We ran r2SCAN meta-GGA on TlCaBr3 [Pnma] and found that its formation energy is -1.8 eV per atom.
We ran r2SCAN+rVV10 on Tl₂SrTa₂O₇ [C2/m, monoclinic] and found that its shear modulus is 40 GPa and its Young's modulus is 106 GPa.
We ran HSE06 hybrid DFT on PbSn(BO₃)₂ [R3̄, rhombohedral] and found that its calculated band gap is 4.9 eV.
When CsSc(SO₄)₂ [P3̄, trigonal] is calculated with r2SCAN meta-GGA, the volume is 16 Å³ per atom.
When NaTl₂Ag₃S₃ [P6₃/mmc, hexagonal] is calculated with r2SCAN+rVV10, the volume is 22 Å³ per atom.
When KLiBe2H6 [I4/mmm] is calculated with r2SCAN meta-GGA, the density is 1.05 g/cm³ and the cohesive energy is 2.66 eV/atom.
We ran r2SCAN+rVV10 on BaSrOI₂ [Ima2, orthorhombic] and found that its density is 4.91 g/cm³, its energy above competing phases is 25 meV/atom and its cohesive energy is 4.44 eV/atom.
We ran PBEsol+DMFT at 600 K, paramagnetic on hausmannite (Mn₃O₄) (double counting: following, kelvin: 600) and found that its gap of the paramagnet by DMFT is 2.4 eV, its paramagnet's largest lasting local moment along one axis by DMFT is 4.8 μB and its largest instantaneous local moment along one axis by DMFT is 4.83 μB.
We ran r2SCAN+U on Fe₂IrO₆ [Pnn2, orthorhombic] and found that its volume is 11 Å³ per atom.
When Mn₃Pt [P4̄m2, tetragonal] is calculated with r2SCAN meta-GGA, the net magnetic moment is 0.0 μB per atom.
When MnNb2O6 [P42/mnm] is calculated with r2SCAN meta-GGA, the density is 5.31 g/cm³ and the cohesive energy is 6.40 eV/atom. Measurements on MnNb2O6 (manganocolumbite, Pbcn) find a density of 5.28 g/cm³.
When Mn₇O₁₂ [C2/m, monoclinic] is calculated with r2SCAN meta-GGA, the density is 4.63 g/cm³, the energy above competing phases is 26 meV/atom and the cohesive energy is 5.01 eV/atom.